Simulation summary

When an O atom (bonded to 3 Ga at 1.85 to 1.89 Å) (the lower in coupling of 2 such) in amorphous gallium-zinc oxide (5:1 Ga:Zn) (undefected host, quenched structure no. 7) is calculated with r2SCAN with semicore states (remark: such values missed their lab check; a learned potential made the glass), the ¹⁷O quadrupole coupling C_Q (eQV_zz/h) is 5.02 MHz.